{"formula": "dicobalt hexacarbonyl tert-butylacetylene adsorbed on hydroxylated bixbyite In2O3(111), with 3.4 bridging OH per nm²", "case": "non-dissociative adsorption, θ = 0.56 nm⁻²", "xc": "ωB97M-V//r2SCAN+rVV10", "remark": "not checked against measurements; a bond of the surface opens", "electronic adsorption energy ΔE_ads, exothermic negative [eV]": -1.10}
{"formula": "(110)-oriented ZnF2 surface", "case": "top Zn atom (originally bonded to 5 F) carrying 1 dmae (the surface has 1 F fewer; dmae = 2-dimethylaminoethoxide), periodic surface cell, 1.65 nm² in area", "xc": "r2SCAN+rVV10", "Bader charge q of the zinc atom [e]": 1.46, "total Bader charge on the ligands [e]": -0.50, "outward displacement of the Zn atom [angstrom]": 0.30, "shortest Zn–surface bond length [angstrom]": 2.05, "residual coordination number of the Zn atom to the surface": 5}
{"formula": "amorphous oxide with a metal composition of In:Ga:Zn = 2:1:2", "case": "O atom (bonded to 1 In, 1 Ga and 1 Zn; 3.05 Å from the defect) at interstitial H (charge -1; as a hydroxyl; nearest metals Zn at 2.4 Å, In at 2.5 Å, Zn at 2.6 Å, Zn at 3.0 Å and In at 3.0 Å)", "xc": "r²SCAN", "remark": "such values missed their lab check; a learned potential made the glass; it may ionize in a larger cell; metals trap two of the electrons, and in HSE06 such forms are almost never as stable as charge +1; includes a lasting rearrangement of the glass", "¹⁷O quadrupolar coupling constant C_Q [MHz]": 5.13, "EFG asymmetry parameter η": 0.42}
{"formula": "amorphous Ga-Zn oxide (Ga:Zn = 1:5)", "case": "Zn atom (bonded to 4 O; 3.67 Å from the defect) (the lower in coupling of 2 such) at an O vacancy (charge +2; the missing O was bonded to 2 Ga and 1 Zn; nearest metals Ga at 1.9 Å, Zn at 2.2 Å, Zn at 3.3 Å, Zn at 3.5 Å and Zn at 3.5 Å)", "xc": "r²SCAN", "remark": "such values missed their lab check; a learned potential made the glass; includes a lasting rearrangement of the glass", "⁶⁷Zn quadrupole coupling C_Q (eQV_zz/h) [MHz]": -20.2, "EFG asymmetry parameter η": 0.55}
{"formula": "O penetration into NiSi(010) (Ni/Si termination)", "case": "with b < a < c, the weakest-bound member of an adsorbed layer of O at 10.4 atoms/nm² (6 per cell), the others staying on the surface, from the most stable site in the first 2.15 Å beneath the surface to the most stable site 2.15–4.3 Å beneath it", "xc": "RPBE + harmonic transition-state theory on rescaled rev-vdW-DF2 geometries and vibrations", "remark": "not checked against measurements; a whole plane shifted sideways, so it may depend on the slab's size; metastable, as a structure with another adatom moved lies lower", "log₁₀[k(200 °C)/s⁻¹]": -7.9, "log₁₀[k(300 °C)/s⁻¹]": -4.3, "log₁₀[k(400 °C)/s⁻¹]": -1.7}
{"formula": "NH2(ads) on I-precovered Mo(110) with an I areal density of 6.2 × 10^14 cm⁻²", "case": "slab area 1.12 × 10⁻¹⁴ cm² per cell", "xc": "rev-vdW-DF2", "shortest N-Mo distance (adsorbate N, surface Mo) [angstrom]": 2.13, "N-H bond length of the adsorbed species [angstrom]": 1.03}
{"formula": "a Ga vacancy near the interface of SiO2 on the polar faces of GaN", "case": "6.0 Å into the GaN from interface 1, the Ga face, (0001), of GaN against SiO2, at a site bonded to 4 N", "xc": "HSE", "remark": "one site in one model", "total spin magnetization in charge state -1 [μB]": 2, "shortest N–N internuclear distance across the vacancy with defect charge q = -1 [angstrom]": 3.36, "largest Hirshfeld-projected spin on any one atom, an N atom, charge state -1 [μB]": 0.73}
{"formula": "1,3-cyclohexadiene/Ir(100) adsorption system", "case": "chd: 1,3-cyclohexadiene", "xc": "rev-vdW-DF2", "remark": "this method missed its lab check", "adsorbate binding energy (negative = attractive) [eV]": -2.98, "formation energy (reference species: CH4(g), H2(g)) [eV]": 3.57}
{"formula": "amorphous Ga-Zn mixed oxide with a molar Ga-to-Zn ratio of 2:1", "case": "Ga atom (bonded to 4 O; 3.56 Å from the defect) at an O vacancy holding one H (charge +1; as H on metal; the missing O was bonded to 3 Ga; nearest metals Ga at 1.6 Å, Ga at 2.2 Å, Ga at 2.7 Å, Zn at 3.2 Å and Ga at 3.5 Å)", "xc": "r²SCAN", "remark": "not checked against measurements; a learned potential made the glass; without the cell's charged background, about 0.2 eV higher per unit of positive charge; with the core hole its sign may differ", "initial-state Ga 1s core-level binding energy shift relative to the Ga average in the defect-free film [eV]": -0.07, "initial-state Ga 1s core-level shift (CLS) from the same atom's binding energy in the pristine structure [eV]": -0.03}
{"formula": "reaction Ru(EtCp)2* + H* → Ru(EtCp)* + EtCpH* on Ru(10-15) precovered with 11.8 H per nm²", "case": "1.69 nm² cell, EtCpH: 1-ethylcyclopentadiene", "xc": "harmonic transition-state theory on rev-vdW-DF2", "remark": "this method missed its lab check on clean surfaces' barriers; an adsorbate's ring lies on the surface, and has nearly left its metal; an adsorbed state may be short-lived; the barrier may be too low, as DFT didn't follow the whole path; DFT didn't follow the whole path; may be too fast, as any rise to the separated fragments isn't counted", "base-10 logarithm of the per-site forward rate constant in s⁻¹ at 200 °C and unit coverages": 2.1, "base-10 logarithm of the per-site forward rate constant in s⁻¹ at 300 °C and unit coverages": 4.1, "base-10 logarithm of the per-site forward rate constant in s⁻¹ at 400 °C and unit coverages": 5.5}
{"formula": "α-cristobalite SiO2(101) surface with 4.9 single silanol groups per nm²", "case": "band of the torsion of OH bonded to Si (mixed with the Si-O stretch of OH bonded to Hf and Si; one mode per cell) at the reacting site after the step O-Hf(OMe)3* → O-HfH(OMe)2* + H2C=O (earlier: Hf(OMe)4 monomer binds at O-H and loses OMe as MeOH), computational cell 1.6 nm² in area", "xc": "GGA-PBEsol", "remark": "not checked against measurements; another conformer than in r2SCAN+rVV10; the product may have lower forms", "IR intensity per cell with the field normal to the surface [km/mol]": 1.7}
{"formula": "(2×1)-reconstructed Si(100) surface with one Si–OH and one Si–H per dimer, all Si–OH on the same side of the row", "case": "C atom (in a molecule with no bond to the surface; bonded to 2 H, O and C) of intact adsorbed SiMe3(OEt), at a coverage of 0.85/nm²", "xc": "r2SCAN ΔSCF on r2SCAN+rVV10 geometries", "remark": "its lab check passed, but had no case like this; the surface is metastable, as it has a lower form", "C 1s binding energy (referenced to the vacuum level of the adsorbate-free surface, calibrated to one measured line) [eV]": 291.79}